LAK on r2SCAN geometries run on InGaZnO4 (amorphous), Zn atom (bonded to 4 O; 3.74 Å from the defect) at an O vacancy holding one H (charge +1; as H on metal; the missing O was bonded to 1 Ga and 2 Zn; nearest metals Zn at 1.9 Å, Zn at 2.1 Å, Ga at 2.1 Å, Zn at 2.8 Å and In at 3.3 Å) (remark: such values missed their lab check; a learned potential made the glass; includes a lasting rearrangement of the glass) finished: electric quadrupole interaction constant C_Q(⁶⁷Zn) = -20.1 MHz
HSE06 on r2SCAN geometries run on amorphous In-Ga-Zn-O (In:Ga:Zn = 5:1:6), Zn atom (bonded to 5 O; 2.54 Å from the defect) at interstitial H (charge -1; as H on metal; nearest metals In at 1.8 Å, Zn at 2.2 Å, Zn at 2.5 Å, Zn at 3.2 Å and In at 3.3 Å) (remark: such values missed their lab check; a learned potential made the glass; usually not the lowest form at this charge) finished: electric quadrupole interaction constant C_Q(⁶⁷Zn) = 15.3 MHz